DFT results

MoWGe2Si2 (space group I4_1md)
functional: AM05
remark: doubtful: it includes the strain energy of another functional's geometry
mixing energy relative to WGeSi and MoGeSi in the I4mm structure: -1.715 meV/atom